Computed values

When orthorhombic BiSbF6 (space group Amm2) is calculated with HSE06 (remark: doubtful: it includes the strain energy of another functional's geometry), the excess enthalpy over a mechanical mixture of Cmcm BiF3 and Cmcm SbF3 is 12.62 meV per atom.

We ran PBEsol on cubic LiScIrP (space group F-43m) (remark: doubtful: the gap is so narrow that the bands may be inverted) and found that its orientationally averaged effective hole mass (harmonic average) is 0.300 m_0.

When tetragonal KRb2BP2 (space group I4/mmm) is calculated with PBEsol, the min. optical phonon freq. at Γ (imag. as negative) is -50.63 cm^-1.

We ran v2-sregTM on tetragonal Ga3P2As (space group I-4m2) ((001) plane strained biaxially by -3%) and found that its computed min. direct gap is 1.776 eV.

When orthorhombic TiAu5 (space group Cmmm) is calculated with HSE06, the magnetization M is 0.19 Bohr magnetons per atom.

We ran PET-OMat-S (machine-learned potential) on cubic Cs2SrRuO6 (space group Fm-3m) and found that its min. optical phonon freq. at Γ (imag. as negative) is 79.64 cm^-1.

We ran PBEsol on orthorhombic W3TiRh2 (space group Fmm2) (remark: without LO-TO splitting) and found that its maximum zone-center phonon frequency (no LO-TO splitting) is 356 cm^-1.

When rhombohedral YZn2Al (space group R-3m) is calculated with PET-MAD-S 1.6 (machine-learned potential), the min. optical phonon freq. at Γ (imag. as negative) is 129.9 cm^-1.